DFT results

Br3CdK in C2/c / r2SCAN+rVV10 / cell volume per atom 31 Å³/atom